Calculated properties

compound & case & method & remark & NQCC C_Q for ¹⁷O [MHz] & EFG tensor asymmetry \\
\hline
a-InGaZnO4 cooled at a rate of 270 × 10¹² K/s & O atom (bonded to 3 Ga and 1 Zn at 1.89 to 2.12 Å), quenched structure 8, no defects & r2SCAN & such values missed their lab check; a learned potential made the glass & 3.10 & 0.31 \\